Simulation summary

According to PBEsol, Li₄ZrTiSi₂O₁₀ (space group No. 99) ((001) plane strained biaxially by -2.4%) has a me* of 1.77 mₑ.